compound, space group, system, measured, functional, theoretical E_gap [eV]
AuPdSn8, C222, "SL with (m, n) = (1, 1)", -, GGA-PBEsol, 0.0
tetragonal BCr, -, -, "BCr (orthorhombic, Bf type, Cmcm): band gap 0 eV (metallic, no gap)", HSE, 0.0
Au2Li2SSe, C2/m, "SL with (m, n) = (2, 2)", -, TM, 1.1
FeNb2, I4/mcm, -, -, LDA, 0.0
AgC4CuN6, Amm2, "SL with (m, n) = (2, 2)", -, HSE06+D3, 4.0
PbSeS, P4/mbm, 1 + 1 superlattice, -, HSE, 0.4
InSnBi, P3m1, -, -, HSE, 0.0
Ba2AuAs, Fm-3m, -, -, GGA-PBEsol, 0.5